Computed values

Task: estimate the r2SCAN+rVV10 result for LiCl3 (P2_1/m).
Answer: E_above_hull 57 meV atom⁻¹, cohesive energy of the solid 2.50 eV per atom and calculated density 2.12 g cm⁻³

Task: estimate the r2SCAN result for SrNi4Al8 (I4/mmm).
Answer: reflectance dip wavelength 610 nm and dip reflectance 45 %

Task: estimate the r2SCAN result for Zn3Au2RhZr3 (P-62m).
Answer: G-modulus 54.2 GPa, Young's modulus (Y) 144 GPa, negative ratio of transverse to axial strain 0.33, calculated density 10.2 g cm⁻³, bulk modulus (K) 136 GPa and A^U 0.36

Q: What does r2SCAN + SOC give for LuSrSi4N7 (P6_3mc)?
A: The magnitude of the valence-band spin splitting is 0.00 meV and the conduction-electron spin splitting is 0.00 meV.

Q: What does r2SCAN+rVV10 give for α-ZrNI (Pmmn)?
A: The bulk elastic modulus is 42 GPa.

Q: What does r2SCAN+rVV10 give for C11H15ClN4 (P2_1)?
A: The average partial charge on carbon by Bader partitioning is 0.42 e, the average partial charge on hydrogen by Bader partitioning is 0.10 e, the average partial charge on nitrogen by Bader partitioning is -1.34 e and the average partial charge on chlorine by Bader partitioning is -0.79 e.

Task: estimate the r2SCAN+U result for Tl2Co(H2P2O7)2·2H2O (P-1).
Answer: elastic stiffness C44 10.2 GPa, elastic stiffness C55 6.1 GPa, elastic stiffness C66 7.6 GPa, elastic stiffness C14 -0.2 GPa, elastic stiffness C15 1.9 GPa and elastic stiffness C16 7.3 GPa

Task: estimate the r2SCAN result for Zr2Rh3Cu4 (C2/m).
Answer: absorptive part of the interband relative permittivity at 3 eV 23 and absorptive part of the interband relative permittivity at 5 eV 11

Q: What does r2SCAN give for strontium orthogermanate (Sr2GeO4) (P2_1/c)?
A: The G-modulus is 43.2 GPa, the Young's modulus (Y) is 111 GPa, the negative ratio of transverse to axial strain is 0.29, the calculated density is 4.96 g cm⁻³, the bulk modulus (K) is 87.4 GPa and the A^U is 0.34.

Task: estimate the r2SCAN result for Mo4Ni2C (Fd-3m).
Answer: elastic stiffness C11 482 GPa, elastic stiffness C12 193 GPa and elastic stiffness C44 126 GPa

Q: What does r2SCAN give for Nb2TaO6 (P4_2/mnm)?
A: The 400–700 nm absorption cross section per volume of a sphere in water in the small-particle limit is 11 μm²/μm³ and the 700–1350 nm absorption cross section per volume of a sphere in water in the small-particle limit is 13 μm²/μm³.

Q: What does r2SCAN give for PuAlSiH (P-6m2)?
A: The real dielectric function ε1(633 nm) is 11 and the imaginary relative permittivity (2nk) at 633 nm is 15.

Q: What does r2SCAN+rVV10 give for C14H15Cl2N3Zn (P-1)?
A: The C 2p orbital occupancy per atom is 2.7, the mean energy of the filled carbon 2p states measured from the valence band edge is -5.62 eV, the Cl 3p orbital occupancy per atom is 5.7 and the mean energy of the filled chlorine 3p states measured from the valence band edge is -2.35 eV.

Task: estimate the r2SCAN result for ScZrAu4 (P4/mmm).
Answer: mean ε2 over 800–2500 nm (interband only, no Drude term) 16

Q: What does r2SCAN give for In2Pd7Sr3 (R-3m) (remark: metallic, and in good metals electrons carry most of the heat)?
A: The bulk-to-shear modulus ratio is 2.51, the compressional wave velocity is 4.03 km s⁻¹, the transverse elastic wave velocity vt is 2.05 km s⁻¹, the vm is 2.30 km s⁻¹, the characteristic Debye temperature Θ is 249 K and the theoretical minimum κL is 0.60 W/mK.

Q: What does r2SCAN give for YSc3(BO3)4 (P-1)?
A: The conduction-band effective mass is 1.90 m_e.

Q: What does r2SCAN+rVV10 give for silver tetrafluoroaurate (AgAuF4) (C2/c)?
A: The bulk-to-shear modulus ratio is 3.50, the compressional wave velocity is 2.80 km s⁻¹, the transverse elastic wave velocity vt is 1.27 km s⁻¹, the vm is 1.44 km s⁻¹, the characteristic Debye temperature Θ is 179 K and the theoretical minimum κL is 0.52 W/mK.

Q: What does r2SCAN give for Cu4PtPd4 (I4/mmm) (remark: metallic, and in good metals electrons carry most of the heat)?
A: The bulk-to-shear modulus ratio is 3.32, the compressional wave velocity is 4.64 km s⁻¹, the transverse elastic wave velocity vt is 2.15 km s⁻¹, the vm is 2.42 km s⁻¹, the characteristic Debye temperature Θ is 302 K and the theoretical minimum κL is 0.87 W/mK.

Q: What does r2SCAN give for Ga3PtSc4 (Pmm2)?
A: The average partial charge on scandium by Bader partitioning is 1.52 e, the average partial charge on platinum by Bader partitioning is -2.12 e and the average partial charge on gallium by Bader partitioning is -1.32 e.

Q: What does r2SCAN give for Pd3Ca2Sb2 (C2/m)?
A: The CIELAB lightness is 72, the a* is 3, the CIELAB b* (+ yellow, − blue) is 3 and the metric chroma C*ab is 4.

Task: estimate the r2SCAN+U result for manganese selenate (MnSeO4) (Cmcm).
Answer: electron DOS effective mass 0.50 m_e, Nc at 300 K 8.8e+18 per cm³, energy offset of the next same-spin conduction band 1.40 eV, hole effective mass mh* 5.6 m_e, density of states effective mass of holes 8.8 m_e and NV (300 K) 6.6e+20 per cm³

Task: estimate the r2SCAN result for YMg6Al (Amm2).
Answer: principal EFG component Vzz at the Y site 6.14 ×10²¹ V/m², ηQ(Y) 0.50, principal EFG component Vzz at the Al site -3.10 ×10²¹ V/m², ηQ(Al) 0.34, unsigned quadrupole coupling constant (QCC) of Al 11.0 MHz and highest Al NQR frequency 3.23 MHz

Task: estimate the r2SCAN result for Cr2Pd9Cu (P4/mmm).
Answer: principal EFG component Vzz at the Cr site 0.54 ×10²¹ V/m², ηQ(Cr) 0.00, unsigned quadrupole coupling constant (QCC) of Cr 1.95 MHz, highest Cr NQR frequency 0.975 MHz, principal EFG component Vzz at the Cu site 0.32 ×10²¹ V/m² and ηQ(Cu) 0.00

Task: estimate the r2SCAN result for AgSiP (R3m).
Answer: principal EFG component Vzz at the Ag site -23.5 ×10²¹ V/m², ηQ(Ag) 0.00, principal EFG component Vzz at the Si site -4.43 ×10²¹ V/m², ηQ(Si) 0.00, principal EFG component Vzz at the P site -2.50 ×10²¹ V/m² and ηQ(P) 0.00